With hybrid DFT (HSE06), we obtain for the point defect H<sub>i</sub> (q = 0) in Sr<sub>6</sub>ZnIn (space group C2/m) (32-atom cell, μ<sub>i</sub> = μ<sub>i</sub>(pure element)) (remark: doubtful: it includes the strain energy of another functional's geometry) a defect formation energy of -0.7 eV.
With PET-OMat-S (machine-learned potential), we obtain for Fe<sub>5</sub>Co<sub>3</sub>PtNi (space group P4mm) an energy of formation of -0.1 eV/atom.
Calculations on AgSeF<sub>5</sub> (space group Cc) with DSH yield a calculated widest gap near the Fermi level of 7.952 eV and a calculated gap between filled and empty levels of 7.952 eV.
With DFT (r2SCAN), we obtain for Ca3La6BC2Sn3 (space group C2/m) a mean distance from C to its 6 nearest neighbours of 2.570 Å and a mean distance from B to its 6 nearest neighbours of 2.641 Å.
Calculations on RuRh<sub>3</sub> (space group P6<sub>3</sub>/mmc) with DFT (r2SCAN) yield a density of states within about 0.2 eV of the Fermi level of 1.378 states/eV per atom.
Calculations on La6P5S (space group C2/m) with SOGGA (remark: doubtful: it includes the strain energy of another functional's geometry) yield an energy of formation of -1.7 eV/atom.
Calculations on the point defect Pt<sub>B</sub> (7-fold site) in α-rhombohedral boron (1/48 substitution) with DFT (r2SCAN) yield a substitution energy of 2.8 eV.
Calculations on the point defect Vac<sub>Sb</sub> (q = 0) (site 1 of 2) in Sc<sub>4</sub>Sb<sub>2</sub>PS (space group P2/m) (32-atom cell, μ<sub>i</sub> = μ<sub>i</sub>(pure element)) with r2SCAN+SOC (remark: doubtful: it includes the strain energy of another functional's geometry) yield a defect formation energy of 2.7 eV.
Calculations on InYZn (space group P-62m) with PET-OMAD-S (machine-learned potential) yield an energy of formation of -0.5 eV/atom.
Calculations on Pd3Pt9Al4 (space group Amm2) with DFT (r2SCAN) yield a calculated band gap of 0.0 eV.
With DFT (r2SCAN), we obtain for Cs2InCrI6 (space group Fm-3m) (remark: not the ground state) a lattice constant a of 12.00 Å.
With DFT (r2SCAN), we obtain for the point defect Vac<sub>Br</sub> (q = 0) in Cs<sub>2</sub>SnBr<sub>4</sub>I<sub>2</sub> (space group I4/mmm) (supercell size: 36 atoms) a mean outward shift of the defect site's first shell of neighbours of 0.193 Å and a largest shift of a host atom of 0.193 Å.
With MACE-MPA-0 (machine-learned potential), we obtain for Zr substituting for Y (6-fold site) in Y3RuO7 (space group C2221) (1 in 12) (remark: not the ground state) a substitution energy of -0.4 eV.
Calculations on a (100) film of V3Ga2 (about 10 Å thick) with DFT-PBEsol yield a density of states within about 0.2 eV of the Fermi level of 0.932 states/eV per atom.
With PET-OMAD-S (machine-learned potential), we obtain for RuPt5Pd4 (space group P4/mmm) a bulk modulus of 244 GPa.
Calculations on the (010) face of RuCo<sub>4</sub>Ni (space group Amm2) (3.8 Å slab) with DFT-PBEsol yield a work function of 4.6 eV.
With HSE12s, we obtain for the (110) face of Sc<sub>5</sub>SiS<sub>4</sub> (space group I4/m) (11.6 Å slab) a density of states within about 0.2 eV of the Fermi level of 0.437 states/eV per atom.
Calculations on Na<sub>2</sub>LaO<sub>6</sub>I (space group R-3) with DFT-PBEsol yield a lattice constant a of 5.822 Å and a lattice constant c of 14.14 Å.
Calculations on a neutral O vacancy in Hf4O (space group Pm-3m) (40-atom cell, Hf-rich) with hybrid DFT (HSE06) (remark: doubtful: it includes the strain energy of another functional's geometry) yield a defect formation energy of 0.6 eV.
Calculations on the (11-20) surface of Al5P2Sb3 (space group R3m) (8.3 Å film) with rMS-RPBEl yield an ionization energy of 5.1 eV.
With OFR2, we obtain for the (10-10) surface of Zr3Co2PdAl3 (space group P-62m) (18.0 Å film) (remark: doubtful: it includes the strain energy of another functional's geometry) a surface energy of 2.2 J/m2.
Calculations on CaPb<sub>2</sub>SnTe<sub>2</sub>S<sub>2</sub> (space group P2/m) with DFT (r2SCAN) yield a mean distance from Te to its 6 nearest neighbours of 3.105 Å and a mean distance from S to its 6 nearest neighbours of 3.106 Å.
With DFT-PBEsol, we obtain for BaCaMn<sub>2</sub>O<sub>5</sub> (space group P4/mmm) (remark: not the ground state) a density of states within about 0.4 eV of the Fermi level of 0.286 states/eV per atom, a spin polarisation near the Fermi level of 20.37 % and a largest spin moment on one atom of 3.429 μB.
Calculations on the point defect Vac<sub>Pb</sub> (q = 0) (next to 4 Se and 2 Te) in Mg<sub>2</sub>Pb<sub>2</sub>Se<sub>3</sub>Te (space group P1) (supercell size: 32 atoms) with hybrid DFT (HSE06) yield a calculated widest gap near the Fermi level of 1.728 eV and a calculated gap between filled and empty levels of 0.000 eV.
Calculations on the (100) face of FeNi<sub>5</sub>Ga<sub>2</sub> (space group I4/mmm) (5.5 Å slab) with hybrid DFT (HSE06) yield a density of states within about 0.2 eV of the Fermi level of 0.238 states/eV per atom, a spin polarisation near the Fermi level of 4.94 % and a largest spin moment on one atom of 3.398 μB.
Calculations on the (010) face of SrMg<sub>2</sub>O<sub>3</sub> (space group Immm) (8.3 Å slab) with PBEsol+D3 (remark: doubtful: it includes the strain energy of another functional's geometry) yield a surface energy of 1.4 J/m2.
With DFT (r2SCAN), we obtain for the point defect Ta<sub>Nb</sub> (q = 0) in TiTa<sub>2</sub>NbC<sub>3</sub> (space group R3m) (28-atom cell, μ<sub>i</sub> = μ<sub>i</sub>(pure element)) a defect formation energy of 0.0 eV.
Calculations on the point defect Ag<sub>Ir</sub> in L10 VIr (space group P4/mmm) (1/16 substitution) with r2SCAN+D3(BJ)-ATM yield a density of states within about 0.4 eV of the Fermi level of 0.911 states/eV per atom.
With HLE17, we obtain for the point defect Ge<sub>N</sub> in chalcopyrite-type CuPN<sub>2</sub> (with 5% germanium) a net spin moment of the cell of 1.015 μB and a largest spin moment on one atom of 0.240 μB.
Calculations on the point defect Vac<sub>Cr</sub> (q = 0) in HfCrPt<sub>6</sub> (space group P4/mmm) (32-atom cell, μ<sub>i</sub> = μ<sub>i</sub>(pure element)) with hybrid DFT (HSE06) (remark: doubtful: it includes the strain energy of another functional's geometry) yield a defect formation energy of 2.3 eV.
With hybrid DFT (HSE06), we obtain for LuWN<sub>3</sub> (space group C2/c) an energy of formation of -1.0 eV/atom.
Calculations on the point defect Hf<sub>Zr</sub> (8-fold site) in Zr<sub>5</sub>CuSb<sub>3</sub> (space group P6<sub>3</sub>/mcm) (1/20 substitution) with PET-MAD-S 1.6 (machine-learned potential) yield a substitution energy of 0.4 eV.